Computed values

At the r²SCAN+rVV10 level, rhombohedral Lu$_2$SbSe (R-3m) shows a bulk modulus of 79 GPa.
At the r²SCAN+rVV10 level, monoclinic PtAuTe$_4$ (P2/m) shows a shear modulus of 32 GPa and a Young's modulus of 78 GPa.
At the r2SCAN level, orthorhombic Pt$_3$Ge$_2$ (Pnma) shows a shear modulus of 56 GPa and a Young's modulus of 153 GPa.
According to r2SCAN, an orthorhombic MgSnN$_2$(210) slab (remark: may be polar) has a surface energy of 1.9 J/m².